- B2 LiF, 6 GPa: GGA-PBEsol relative enthalpy (rocksalt structure taken as zero) 284.3 meV/atom